First-principles data

Task: estimate the r2SCAN+U+rVV10 result for Mn2As2O7 (space group C2/m).
Answer: crystallographic density Dx 4.46 g cm⁻³ and decomposition energy (negative if stable) 1 meV per atom

Task: estimate the PBE+U linear response, mean field result for KNaCoN (space group Pmmm) (transition: Néel).
Answer: mean-field Néel temperature T_N from linear-response theory 973 K

Task: estimate the PBE result for Lu6FeSb2 (space group P-62m).
Answer: magnetization M 0.08 μB per atom

Q: What does r2SCAN give for K3BP2 (space group P42/mnm)?
A: The crystallographic density Dx is 1.66 g cm⁻³, the decomposition energy (negative if stable) is 103 meV per atom and the cohesive energy of the solid is 3.04 eV per atom.
Experimentally, K3BP2 (monoclinic) has a density of 1.802 g/cm³ (single crystal, X-ray density).